Computed values

Y3ZnIn3Ge2 (P-62m) | r²SCAN | number of electrons in occupied 5p states per In atom: 2.3 | centre of gravity of the occupied In 5p states with respect to the Fermi energy: -3.55 eV | number of electrons in occupied 4s states per Ge atom: 1.3 | centre of gravity of the occupied Ge 4s states with respect to the Fermi energy: -8.89 eV | number of electrons in occupied 4p states per Ge atom: 3.0 | centre of gravity of the occupied Ge 4p states with respect to the Fermi energy: -2.93 eV
Hf2ZrNi (P4/mmm) | r²SCAN | number of electrons in occupied 5d states per Hf atom: 3.1 | centre of gravity of the occupied Hf 5d states with respect to the Fermi energy: -1.96 eV | number of electrons in occupied 4d states per Zr atom: 3.2 | centre of gravity of the occupied Zr 4d states with respect to the Fermi energy: -1.34 eV | number of electrons in occupied 3d states per Ni atom: 8.8 | centre of gravity of the occupied Ni 3d states with respect to the Fermi energy: -2.28 eV